C6H10N8O8Zn3 [P21/c] by r2SCAN+rVV10 => closest O–H contact distance 0.97 angstrom, closest C–H contact distance 1.10 angstrom, closest C–O contact distance 1.25 angstrom, shortest N–N distance 1.29 angstrom, closest C–N contact distance 1.33 angstrom, closest Zn–O contact distance 1.91 angstrom
AlCOSc [P63mc] by r²SCAN => E_g (r2SCAN, no SOC) 1.51 eV